Simulation summary

Crystal & Space group & System & Functional & Remark & Result \\
\hline
Pd$_2$Si & P$\bar{6}$2m, no. 189 & randomly distributed O interstitials, defect-to-lattice-site ratio 12.2:100 & LDA on PBEsol geometries & from only two cells; the lattice partly rebuilt itself on relaxing; a cell changed shape, which a film might not allow & DOS at E$_F$ 0.29 states/(eV atom) \\
the reaction Ru(CH3C(CH)C(CH2)CH3)(CO)3* → Ru(CO)3* + CH3C(CH)C(CH2)CH3* on Ru/Si-terminated CsCl-type RuSi(110) & - & - & harmonic transition-state theory on r²SCAN+rVV10//rev-vdW-DF2 & the same calculation in rev-vdW-DF2 missed its lab check on barriers; the barrier may be too low, as DFT didn't follow the whole path & lg(k$_{fwd}$/s⁻¹) at 200 °C 7.5; lg(k$_{fwd}$/s⁻¹) at 300 °C 8.5; lg(k$_{fwd}$/s⁻¹) at 400 °C 9.1; common logarithm of the rate constant of the back reaction in s⁻¹ per site, at 300 °C and unit coverages 5.1 \\
gas-phase reaction CrCp2 + NH3 → CrCp(NH2) + CpH & - & - & transition-state theory on PBE0-D3(BJ) & not checked against measurements; a ground state's spin is unsure; the products need a change of spin; the barrier from the reactants' complex may be much higher & log10 of the pseudo-first-order rate coefficient (s⁻¹) at 200 °C under 100 Pa of the co-reactant -15.3; log10 of the pseudo-first-order rate coefficient (s⁻¹) at 300 °C under 100 Pa of the co-reactant -12.2; log10 of the pseudo-first-order rate coefficient (s⁻¹) at 400 °C under 100 Pa of the co-reactant -10.0 \\
fluorinated wurtzite ZnO(10-10), with 11.9 F per nm² & - & reaction Zn* + PEt3(g) → Zn(PEt3)* at a top Zn atom (originally bonded to 4 F and 1 O), 1.34 nm² cell & RPBE//r²SCAN+rVV10 & not checked against measurements; a state may be metastable; the surface is metastable, as it has a lower form & reaction energy for uptake of the ligand 0.16 eV \\